Computed values

Bi4 Sb3 Te1 [Pm, monoclinic] by r2SCAN, for the best-conducting or the mean polarisation (remark: above a zero of ε1 at 5.62 eV that is too damped to count) => energy of the lowest-lying plasmon mode for the most conducting or the mean polarization 14.98 eV